Simulation summary

Gd2Si2O7 in P21/c, no. 14 was studied in r2SCAN meta-GGA, where its ∂Eg/∂p equals 45.4 meV/GPa, its calculated dE_g/d ln V equals -6.15 eV, its calculated slope of the minimum direct gap vs. ln(V/V0) equals -6.25 eV, its slope of ln(magnetic moment) vs. ln(volume) equals 0.01 and its bulk modulus B equals 136 GPa. Within r2SCAN meta-GGA, Rb2Li2CeO4 in C2/m, no. 12 is found to have a ∂Eg/∂p of 23.9 meV/GPa, a calculated dE_g/d ln V of -1.39 eV, a calculated slope of the minimum direct gap vs. ln(V/V0) of -1.47 eV and a bulk modulus B of 58.4 GPa. Within r2SCAN meta-GGA, In4B6O15 in R3 is found to have a ∂Eg/∂p of 77.5 meV/GPa, a calculated dE_g/d ln V of -4.84 eV and a bulk modulus B of 62.4 GPa. Within r2SCAN+rVV10, Rb5SiAs3 in Pnma, no. 62 is found to have a ∂Eg/∂p of 20.5 meV/GPa, a calculated dE_g/d ln V of -0.39 eV, a calculated slope of the minimum direct gap vs. ln(V/V0) of -2.76 eV and a bulk modulus B of 19.1 GPa. SrLaAgTe3 in P21/m, no. 11 was studied in r2SCAN+rVV10, where its ∂Eg/∂p equals -48.3 meV/GPa, its calculated dE_g/d ln V equals 1.76 eV, its calculated slope of the minimum direct gap vs. ln(V/V0) equals 1.52 eV and its bulk modulus B equals 36.4 GPa. Within r2SCAN+rVV10, C36H34CoN2O6 in P-1, no. 2 is found to have a ∂Eg/∂p of -18.1 meV/GPa, a calculated dE_g/d ln V of 0.23 eV, a calculated slope of the minimum direct gap vs. ln(V/V0) of 0.12 eV and a bulk modulus B of 12.7 GPa. Within r2SCAN meta-GGA, AgCu2TeO6 in C2/c is found to have a ∂Eg/∂p of 22.1 meV/GPa, a calculated dE_g/d ln V of -1.64 eV, a calculated slope of the minimum direct gap vs. ln(V/V0) of -0.62 eV, a slope of ln(magnetic moment) vs. ln(volume) of 0.43 and a bulk modulus B of 74.4 GPa. Within r2SCAN+rVV10, BaCaCdSb2 in Cmc21 is found to have a ∂Eg/∂p of -61.6 meV/GPa, a calculated dE_g/d ln V of 2.36 eV, a calculated slope of the minimum direct gap vs. ln(V/V0) of 1.92 eV and a bulk modulus B of 38.3 GPa.